Simulation summary

| formula | symmetry | functional | spin moment of O [μB] |
|---|---|---|---|
| CaC2-type KO₂ | - | DFT (PBE) | 0.32 |
| tetragonal CsO2 | I4/mmm | vdW-DF3-opt2 | 0.32 |